Simulation summary

a free-standing (100) film of 6 cation layers cut from monoclinic (P21/c) ZrO2 (with 1 HCl taken up on each face per 28 Å² cell) was studied in r²SCAN+rVV10 (remark: not checked against measurements), where its mean bond length of OH bound to 2 cations (at the surface) equals 2.10 Å and its mean Bader charge of OH bound to 2 cations (at the surface) equals -0.66 e.